[PBE] Ag2Ca2SbAs in Pmm2: formation energy = -0.6 eV/atom